Ca2Ni4SiP3 (space group P4mm) / r²SCAN / mean Bader atomic volume of calcium: 12.0 Å3 / mean Bader atomic volume of nickel: 12.6 Å3 / mean Bader atomic volume of silicon: 14.8 Å3 / mean Bader atomic volume of phosphorus: 18.0 Å3